DFT results

rev-vdW-DF2 predicts that HCHO on CO-precovered Mo(110) (12.5 CO/nm²) (simulation cell of 1.12 nm² in the surface plane) has a q_ads (Bader) of -0.68 e, an adsorption-induced work function change of 0.15 eV and a largest harmonic frequency of the adsorbed species of 3155 1/cm.
rev-vdW-DF2 predicts that CH3C(CH)CHC(CH2)CH3 adsorbed on the Ru(10-15) surface precovered with 13.3 × 10^14 O atoms/cm² (simulation cell of 1.35 nm² in the surface plane) (remark: the layer rearranges into a higher form than its reference, and a lower one may exist; the search may have missed a lower arrangement of the layer) has a q_ads (Bader) of 0.00 e, an adsorption-induced work function change of -1.34 eV and a largest harmonic frequency of the adsorbed species of 3051 1/cm.